Computed values

Formula	Space group	Case	Method	Calculated VBM–CBM gap [eV]	expt.
hexagonal Mg₄Zn₃(101̄1)	No. 176	t_film = 7.7 Å	HSE06	0.00	-
Hf2B3	Cmcm	(100) surface, 5.2 Å film	HSEsol	0.00	-
monoclinic NiSi₂V₂(001)	No. 12	t_film = 7.6 Å	r²SCAN	0.00	-
monoclinic AlBInSb₃	No. 8	-	LDA	0.00	-
rhombohedral indium sulfide(112̄0)	No. 167	t_film = 6.6 Å	HSE06	1.85	bulk In2S3 (β, I41/amd): band gap 2.0 eV (direct)
HfAlC2	P4/mmm	(110) surface, 13.5 Å film	HISS	0.00	-
AuCuIn	I4mm	(110) surface, 9.6 Å film	optB88-vdW	0.00	-
tetragonal Al₂CuSc₃(101)	No. 123	t_film = 6.1 Å	PBEsol	0.00	-